At the LAK level, V$_{2}$BiAlO$_{8}$ (No. 2) (remark: doubtful) shows a mean electron mass of 2.60 electron masses.

According to DFT-LDA, MnAsSe(0 0 1) (No. 14) (10.7 Å slab) has a density of states within about 0.2 eV of the Fermi level of 0.565 states/eV per atom, a spin polarisation near the Fermi level of -32.73 % and a largest spin moment on one atom of 2.434 μB.

According to HSE, IrBaP(0 0 1) (No. 64) (7.7 Å slab) has an electron affinity of 3.65 eV.

According to r²SCAN, ordered GaP$_{0.2}$As$_{0.8}$ (No. 44) has an energy of formation of -0.47 eV per atom.

According to r2SCAN+rVV10, Ag-site Cu in AuAgS$_{2}$ (No. 2) (1/9 substitution) (remark: doubtful: it includes the strain energy of another functional's geometry) has a substitution energy of 0.06 eV.

At the HSE level, CuNi$_{3}$(1 1 0) (No. 123) (8.7 Å slab) (remark: doubtful: the run may have ended in a false, metastable or unconverged electronic or spin state) shows a density of states within about 0.2 eV of the Fermi level of 0.206 states/eV per atom, a spin polarisation near the Fermi level of 8.29 % and a largest spin moment on one atom of 0.981 μB.

According to PET-OMat-S (machine-learned potential), MnCo2Ge (P4/mmm) has an elastic constant C44 of 115.8 GPa and a Poisson's ratio (Hill average) of 0.288.

At the GGA-PBEsol level, vanadium-site Al in tetragonal VLaO$_{4}$ (1/8 substitution) shows a net spin moment of the cell of 2 μB and a largest spin moment on one atom of 0.318 μB.

According to HSE, Cd substituting for Mg in MgRh3B (C2) (1 in 6) has a density of states within about 0.4 eV of the Fermi level of 0.514 states/eV per atom.

According to mTASK, a free-standing 2D crystal of gamma-PdCl$_{2}$ (No. 14) (4-layer slab) has a calculated smallest direct gap of 1.441 eV.

At the WC level, PdScY(0 0 1) (No. 62) (4.2 Å slab) shows a density of states within about 0.2 eV of the Fermi level of 0.735 states/eV per atom.

According to r²SCAN, ordered Hf$_{0.5}$Zr$_{0.5}$N (No. 12) has an energy of formation of -1.96 eV per atom.

According to r2SCAN+D3(BJ), a free-standing 2D crystal of CuCN$_{2}$ (No. 63) (2-layer slab) (remark: doubtful) has a density of states within about 0.4 eV of the Fermi level of 0.198 states/eV per atom.

At the DFT-LDA level, AuK$_{5}$Cl$_{4}$(1 1 0) (No. 12) (12.6 Å slab) (remark: doubtful: it includes the strain energy of another functional's geometry) shows a surface energy of 0.34 J/m².

At the HSE level, a sheet of WSnS4 (Cm) (4 layers) shows a calculated band gap of 0.00 eV.

According to HSE, Sr-site Mg (8-fold site) in WSr$_{3}$O$_{6}$ (No. 14) (dopant: Mg, 8.33%) has a calculated widest gap near the Fermi level of 4.650 eV and a calculated gap between filled and empty levels of 4.650 eV.